DFT results

formula, symmetry, system, theory, remark, surface energy γ [J m⁻²]
tetragonal Sr2Pt2Pd2P3, "I-4m2, No. 119", "(100) surface plane, 8.3 Å thick", DFT-LDA, doubtful: it includes the strain energy of another functional's geometry, 1.5
ZrNbN, P4/nmm, "(100) surface, 4.9 Å film", HSE06 hybrid DFT, doubtful: it includes the strain energy of another functional's geometry, 2.4
tetragonal FePdP, "P4/nmm, No. 129", "(100) surface plane, 9.0 Å thick", r2SCAN meta-GGA, -, 1.2
TaPt2, Immm, "(001) surface, 12.7 Å film", BLYP, doubtful: it includes the strain energy of another functional's geometry, 1.4
monoclinic Sc5ZrP6, "C2/m, No. 12", "(010) surface plane, 16.7 Å thick", vdW-DF-cx, doubtful: it includes the strain energy of another functional's geometry, 1.8
orthorhombic In3GaAlSb5, "Imm2, No. 44", "(100) surface plane, 4.5 Å thick", r2SCAN meta-GGA, -, 0.4
orthorhombic Au3Ag2In, "Pmmn, No. 59", "(100) surface plane, 4.8 Å thick", HISS, doubtful: it includes the strain energy of another functional's geometry, 0.8
tetragonal V5Al3, "I4/mmm, No. 139", "(100) surface plane, 5.5 Å thick", r2SCAN meta-GGA, -, 2.2
orthorhombic Ag3SiTe4, "Pmn21, No. 31", "(010) surface plane, 7.6 Å thick", r2SCAN meta-GGA, -, 0.1
tetragonal WSi2C3, "I-4m2, No. 119", "(100) surface plane, 9.3 Å thick", r2SCAN meta-GGA, -, 1.7
Zr2NbRh, P4/mmm, "(110) surface, 7.0 Å film", PET-OMAD-S (machine-learned potential), -, 1.7
orthorhombic BeSiN2, Pna21, "(100) surface, 5.0 Å film", MACE-MPA-0 (machine-learned potential), -, 2.1
orthorhombic copper indium sulfide, "Pnma, No. 62", "(010) surface plane, 9.5 Å thick", r2SCAN+D3(BJ), doubtful: it includes the strain energy of another functional's geometry, 0.7
La5P4S, I4/mmm, "(001) surface, 14.9 Å film", r2SCAN+SOC, doubtful: it includes the strain energy of another functional's geometry, 0.7
triclinic potassium trichloride, "P-1, No. 2", "(001) surface plane, 7.6 Å thick", MACE-MPA-0 (machine-learned potential), -, 0.0
orthorhombic Mg2Y3Au3Zn, "Amm2, No. 38", "(010) surface plane, 19.5 Å thick", PET-OMat-S (machine-learned potential), -, 1.1